Computed values

We ran r2SCAN+rVV10 on monoclinic Zr₄Sr₃BaSe₁₂ (Pm) and found that its electrons per atom (filled shells, Ba 5p) is 6.0, its band centre from the valence band top (filled shells, Ba 5p) is -12.98 eV, its electrons per atom (filled shells, Zr 4d) is 2.6, its electrons per atom (filled shells, Se 4p) is 4.9 and its band centre from the valence band top (filled shells, Se 4p) is -2.54 eV.

When orthorhombic In₄PtIrSr₂ (Amm2) is calculated with r²SCAN, the electrons per atom (filled shells, In 5p) is 2.3 and the band centre from the Fermi level (filled shells, In 5p) is -2.75 eV.

We ran r²SCAN on monoclinic PdNi₃Ti₃As₄ (Pm) and found that its electrons per atom (filled shells, As 4s) is 1.6, its band centre from the Fermi level (filled shells, As 4s) is -12.26 eV, its electrons per atom (filled shells, As 4p) is 3.9 and its band centre from the Fermi level (filled shells, As 4p) is -4.43 eV.

We ran r²SCAN on Ti4ZnSnC2 (P-6m2) and found that its electrons per atom (filled shells, Ti 3d) is 2.9, its band centre from the Fermi level (filled shells, Ti 3d) is -2.25 eV, its electrons per atom (filled shells, Zn 3d) is 10, its band centre from the Fermi level (filled shells, Zn 3d) is -6.72 eV, its electrons per atom (filled shells, Sn 5s) is 1.4 and its band centre from the Fermi level (filled shells, Sn 5s) is -7.77 eV.